LAK on r2SCAN geometries run on amorphous In-Ga-Zn-O (In:Ga:Zn = 1:4:1), O vacancy with one H 2.3 Å away (charge 0; as H on metal; the missing O was bonded to 1 In and 2 Ga; the metals nearest to the vacant site are Ga at 1.7 Å, Ga at 2.0 Å, In at 2.2 Å, Zn at 3.1 Å and Ga at 3.2 Å) (remark: not checked against measurements; a learned potential made the glass; this form is never the stable one in HSE06) finished: standard deviation of the full EPR spectrum due to In, Ga and H hyperfine splittings = 126.2 mT, root-mean-square width of the entire electron spin resonance spectrum arising from indium, gallium and hydrogen hyperfine interactions (neglecting the nucleus that broadens it most) = 17.5 mT, normalized participation ratio of the spin density (~170-atom cell) = 0.026